Pt3Cu4Al (R3m)
functional: GGA-PBEsol
density of states within about 0.4 eV of the Fermi level: 0.562 states/eV per atom

PdZr2Sb3 (P-4m2), neutral Zr-on-Sb antisite defect (5-fold site), 24-atom host supercell
functional: GGA-PBEsol
density of states within about 0.4 eV of the Fermi level: 0.645 states/eV per atom

Ga2Ni4YLa (P-6m2), Co dopant on a Ni site (next to 3 Ga, 1 La, 3 Ni and 3 Y), 1/16 substitution
functional: HSE
density of states within about 0.4 eV of the Fermi level: 0.457 states/eV per atom

GaHf4C2Se (P-6m2), Pb dopant on a Ga site, 1/4 substitution
functional: r2SCAN+SOC
density of states within about 0.4 eV of the Fermi level: 0.228 states/eV per atom

NiZrSi (P4/nmm), Cu dopant on a Ni site, 1/8 substitution
functional: SOGGA
density of states within about 0.4 eV of the Fermi level: 0.588 states/eV per atom

BaRh3Zn2 (P6/mmm)
functional: HSE
density of states within about 0.4 eV of the Fermi level: 0.498 states/eV per atom
shear modulus (Hill average): 51.23 GPa
Young's modulus (Hill average): 133.4 GPa
elastic constant C11: 168.6 GPa
elastic constant C12: 74.87 GPa
elastic constant C13: 81.22 GPa

Sn6GeSi5 (Pm), Al substituting for Si (site 3 of 5), 1 in 10
functional: SG4
density of states within about 0.4 eV of the Fermi level: 0.169 states/eV per atom

Au2MgSrGe2 (C2/m), Li dopant on an Au site, 1/8 substitution
functional: r²SCAN
remark: doubtful
density of states within about 0.4 eV of the Fermi level: 0.388 states/eV per atom